DFT results

Ge1 Si3 [Imm2, orthorhombic], (010) face, 19.2 Å film, hydrogen-capped / HSE06@PBE / electron affinity: 3.6 eV